Simulation summary

Nb$_3$Mn$_8$Ga in No. 160 was studied in r2SCAN meta-GGA, where its partial DOS of Nb 4d states at E$_F$ per eV and Nb atom equals 0.79, its partial DOS of Mn 3d states at E$_F$ per eV and Mn atom equals 0.60, its partial DOS of Ga 4s states at E$_F$ per eV and Ga atom equals 0.035 and its partial DOS of Ga 4p states at E$_F$ per eV and Ga atom equals 0.20.
Mg4Rh2AgAu in R-3m was studied in r2SCAN meta-GGA, where its partial DOS of Rh 4d states at E$_F$ per eV and Rh atom equals 0.65, its partial DOS of Ag 4d states at E$_F$ per eV and Ag atom equals 0.077 and its partial DOS of Au 5d states at E$_F$ per eV and Au atom equals 0.097.
Within r2SCAN meta-GGA, La$_2$Zn$_4$GaSi$_3$ in No. 115 is found to have a partial DOS of La 5d states at E$_F$ per eV and La atom of 0.36, a partial DOS of La 4f states at E$_F$ per eV and La atom of 0.093, a partial DOS of Zn 3d states at E$_F$ per eV and Zn atom of 0.008, a partial DOS of Ga 4s states at E$_F$ per eV and Ga atom of 0.044, a partial DOS of Ga 4p states at E$_F$ per eV and Ga atom of 0.24 and a partial DOS of Si 3p states at E$_F$ per eV and Si atom of 0.12.
Within r2SCAN meta-GGA, Ba$_2$MgGa$_3$Ge$_4$ in No. 115 is found to have a partial DOS of Ba 5d states at E$_F$ per eV and Ba atom of 0.18, a partial DOS of Ga 4s states at E$_F$ per eV and Ga atom of 0.089, a partial DOS of Ga 4p states at E$_F$ per eV and Ga atom of 0.18, a partial DOS of Ge 4s states at E$_F$ per eV and Ge atom of 0.046 and a partial DOS of Ge 4p states at E$_F$ per eV and Ge atom of 0.25.
TiZn$_{15}$ in No. 187 was studied in r2SCAN meta-GGA, where its partial DOS of Ti 3d states at E$_F$ per eV and Ti atom equals 1.59 and its partial DOS of Zn 3d states at E$_F$ per eV and Zn atom equals 0.009.
Within r2SCAN meta-GGA, TiFe$_{12}$ in No. 139 is found to have a partial DOS of Ti 3d states at E$_F$ per eV and Ti atom of 0.34 and a partial DOS of Fe 3d states at E$_F$ per eV and Fe atom of 0.42.
Sr3CaIr in C2/c was studied in r2SCAN+rVV10, where its partial DOS of Sr 4d states at E$_F$ per eV and Sr atom equals 0.53, its partial DOS of Ca 3d states at E$_F$ per eV and Ca atom equals 0.29 and its partial DOS of Ir 5d states at E$_F$ per eV and Ir atom equals 0.16.
SrRhPd2Ga4 in R-3m, no. 166 was studied in r2SCAN meta-GGA, where its partial DOS of Sr 4d states at E$_F$ per eV and Sr atom equals 0.36, its partial DOS of Rh 4d states at E$_F$ per eV and Rh atom equals 0.61, its partial DOS of Pd 4d states at E$_F$ per eV and Pd atom equals 0.26, its partial DOS of Ga 4s states at E$_F$ per eV and Ga atom equals 0.069 and its partial DOS of Ga 4p states at E$_F$ per eV and Ga atom equals 0.34.